DFT results

When the Fe(Ga)–S(N) pair in wurtzite gallium nitride (charge 0, spin 2, about Cs symmetry, nucleus: Ga with 4 N at 1.92 to 1.97 Å, 2.88 Å from the atom with the most spin, mean of 2 alike) is calculated with PBEsol on HSE06 geometries (remark: the isotropic part lacks core polarization), the isotropic ⁶⁹Ga hyperfine coupling a is 6.62 MHz and the axial ⁶⁹Ga hyperfine coupling b (A∥ = a + 2b) is 0.84 MHz.

When Tc on Ga's site in β-Ga2O3 in C2/m (charge +1, spin 3/2, on the Ga site with 6 O at a mean 2.00 Å, about Cs symmetry, nucleus: Ga with 6 O at 1.92 to 2.13 Å, 3.1 Å from the atom with the most spin, mean of 2 alike) is calculated with PBEsol on HSE06 geometries (remark: the isotropic part lacks core polarization), the isotropic ⁶⁹Ga hyperfine coupling a is 51.4 MHz and the axial ⁶⁹Ga hyperfine coupling b (A∥ = a + 2b) is 1.41 MHz.